Computed values

Task: estimate the r²SCAN+rVV10 result for monoclinic AlCl3 (aluminium chloride) (space group #12) (evaluated at temperature T = 300 K).
Answer: median mean free path Λ of thermal energy carriers 29 nm, median v$_g$ of heat-carrying phonons 2.9 km/s and τ$_{median}$ of heat-conducting phonons 8.9 ps